Q: What does r2SCAN give for a Ga atom (bonded to 4 O; 3.82 Å from the defect) at interstitial H (charge -1; as H on metal; nearest metals In at 1.8 Å, Ga at 2.8 Å, In at 3.1 Å, In at 3.1 Å and Zn at 3.2 Å) in amorphous InGaZnO4 of low density (4.75 g/cm³) (remark: not checked against measurements; a learned potential made the glass; usually not the lowest form at this charge; without the cell's charged background, about 0.2 eV higher per unit of positive charge; with the core hole its sign may differ)?
A: The initial-state chemical shift of the Ga 1s binding energy from its mean in the defect-free film is -0.27 eV and the initial-state ΔBE(Ga 1s) vs. the same atom without the defect is -0.10 eV.